Calculated properties

## monoclinic AuSbTe (C2/c)
r2SCAN+rVV10 results
theoretical band-gap energy: 0.27 eV

## trigonal MgAs2O6 (P-31m), temperature: 300
r²SCAN results
phonon thermal conductivity κ_ph in the direction where it is highest, from the Boltzmann equation with r2SCAN at 300 K: 24.70 W/mK
isotopically pure average lattice thermal conductivity at 300 K (r2SCAN, BTE): 19.75 W/mK
Γ_4ph/Γ_total of heat-carrying phonons at 300 K (r2SCAN, BTE): 4.3 %
MFP below which phonons contribute 50% of κ_lat at 300 K (r²SCAN, BTE): 45.4 nm
a-axis lattice thermal conductivity at 300 K (r2SCAN, phonon BTE): 24.70 W/mK
lattice thermal cond. κ_latt ∥ b (T = 300 K, r2SCAN, Boltzmann eq.): 24.70 W/mK

## orthorhombic SrTm5MgS8 (Immm)
r²SCAN results
width of the transparency window above the lowest plasmon: 0.25 eV
spectral width of the hyperbolic region: 0.02 eV
C* value in CIELAB colour space: 18
CIE L*: 36
a*: 17
yellowness (b*): 7

## rhombohedral HgSn2As2 (R-3m)
r2SCAN+rVV10 results
plasma energy along the a direction: 5.77 eV
b-axis plasma energy ħω_p: 5.77 eV
plasma energy along the c direction: 4.32 eV
maximum directional plasma frequency ω_p,max: 5.77 eV

## monoclinic SnWMo2O8 (Cm)
r²SCAN results
formation energy per atom: -2.04 eV/atom

## Mg2AsN3 (Cmc21)
HSE results
magnetic moment: 0.00 μ_B/atom

## orthorhombic NaCuO2 (Pnnm)
r2SCAN+U, from the elastic constants results
polycrystalline P-wave velocity V_P: 5.36 km/s
polycrystalline transverse sound velocity: 2.98 km/s
Debye temperature (T_D) derived from the elastic tensor: 410 K

## orthorhombic VSi2 (Fddd), spin-orbit: if heavy
isotropic Eliashberg theory in r2SCAN results
T_c (isotropic Migdal–Eliashberg): 0.0 K

## rhombohedral ZnInPS (R3m), temperature: 300
r2SCAN+rVV10 results
c-axis phonon thermal conductivity κ_ph at T = 300 K (Boltzmann transport equation, r²SCAN meta-GGA): 16.81 W/mK

## monoclinic ZnPbP8 (P2_1/m)
r²SCAN results
formation energy per atom: -0.09 eV/atom

## orthorhombic TiVSi4 (F222)
r²SCAN results
shear modulus μ: 134 GPa
tensile modulus: 317 GPa

## orthorhombic AgB3O5 (Pna2_1)
r²SCAN results
cell volume per atom: 10.1 Å3/atom

## orthorhombic ordered GeSe0.5S0.5 (Pmc2_1), temperature: 600, bands: hse06, carriers: holes, doping: 19
r2SCAN's bands fitted to HSE06's (with spin-orbit coupling) results
E_g used (HSE06+SOC): 1.51 eV

## double perovskite Ba2InTaO6, (100) slab
r²SCAN results
surface energy: 1.20 J m⁻²

## monoclinic Rb2ZnSnTe4 (C2/c)
r2SCAN+rVV10 results
bulk modulus: 19 GPa

## cubic NOF3 (Pa-3), (210) slab
r²SCAN results
ionization potential: 10.10 eV

## orthorhombic ZrSn2Se4 (Pbam)
strained cells' stresses (r2SCAN+rVV10) results
longitudinal elastic constant c_l (input to AMSET): 37 GPa

## trigonal Zr5BrCl3 (P3m1)
r²SCAN results
density: 4.95 g/cc
E_hull (compound itself excluded from the hull): 29 meV per atom
E_coh: 4.98 eV/atom
total density of states (TDOS) at E_F: 0.26 per eV per atom

## Ba2H3I (P-3m1)
r²SCAN results
bulk modulus: 29 GPa

## hexagonal Zr3GeB4 (P-6m2)
r²SCAN results
bulk modulus: 192 GPa

## SnSb4As3 (R3m)
r²SCAN results
square root of the Fermi-surface average of v_F²: 6.30 10⁵ m/s

## orthorhombic Sc4Si3Se (Cmcm)
r²SCAN results
magnetic moment: 0.00 μ_B/atom

## tetragonal Mg4FeO5 (I4/m)
r2SCAN+U results
magnetic moment: 0.00 μ_B/atom

## B3 MgO
r²SCAN results
magnetic moment: 0.00 μ_B/atom

## monoclinic TlTaO3 (P2_1/c), temperature: 300
Boltzmann equation in r2SCAN results
BTE-calculated mean phonon thermal conductivity κ_ph at 300 K using the r²SCAN functional: 0.71 W/mK
minimum principal component of κ_ph(300 K) from the BTE at the r²SCAN level: 0.53 W/mK
r2SCAN Boltzmann-transport lattice thermal conductivity anisotropy (highest/lowest direction) at 300 K: 1.68
mean relative phonon linewidth at 300 K (r2SCAN): 6.3 %
fraction of the phonon thermal conductivity carried by interband tunneling at 300 K (r2SCAN BTE): 57.86 %

## Ac3ThBi4 (R-3m)
isotropic Eliashberg theory in r2SCAN results
T_c (iso. Eliashberg, r2SCAN): 0.0 K

## Nd3Ni2TaO9 (P21/c)
r2SCAN+U results
E_hull (compound itself excluded from the hull): 6 meV per atom

## orthorhombic Y2Cu2O5 (Pnma)
r2SCAN+U results
bulk modulus: 117 GPa

## BaCu2S2 (I4/mmm)
r²SCAN results
shear modulus μ: 32 GPa
tensile modulus: 84 GPa

## InGeAsSe (R3m)
r2SCAN+rVV10 results
density: 5.31 g/cc
E_hull (compound itself excluded from the hull): 47 meV per atom
E_coh: 3.43 eV/atom

## hexagonal PaCoGe (P6_3mc)
r²SCAN results
a-axis lattice thermal conductivity at 300 K (r2SCAN, phonon BTE): 1.89 W/mK
lattice thermal cond. κ_latt ∥ b (T = 300 K, r2SCAN, Boltzmann eq.): 1.89 W/mK
c-axis phonon thermal conductivity κ_ph at T = 300 K (Boltzmann transport equation, r²SCAN meta-GGA): 2.52 W/mK
MFP below which phonons contribute 50% of κ_lat at 300 K (r²SCAN, BTE): 9.9 nm
isotopically pure average lattice thermal conductivity at 300 K (r2SCAN, BTE): 2.11 W/mK
Γ_4ph/Γ_total of heat-carrying phonons at 300 K (r2SCAN, BTE): 9.0 %

## monoclinic Li2Sn2S3 (C2/m)
r2SCAN+rVV10 results
bulk modulus: 32 GPa